| Crystal | Symmetry | Case | Functional | Remark | Relative energy E_rel (FM-initialized state taken as zero) [meV per Ni atom] |
|---|---|---|---|---|---|
| PtNi | P3m1, no. 156 | non-spin-polarized | PBE | - | 64.07 |
| Pd4Ni3 | R-3m | no spin | PW91 | doubtful: it includes the strain energy of another functional's geometry | 116.2 |